DFT results

formula, space group, case, functional, volume [Å³ per atom]
orthorhombic ordered Zr₀.₅Ti₀.₅O₂, No. 31, -, DFT (PBE), 12
Cd2SSe, R-3m, -1.6% biaxial strain in the (0001) plane, PBE+D3, 21
orthorhombic ordered Mg₀.₂₅Cd₀.₂₅Zn₀.₅S, No. 38, -, DFT (r2SCAN), 22
tetragonal PbLi₂GeTe₄, No. 82, -, SevenNet-0+D3(BJ) (machine-learned potential), 33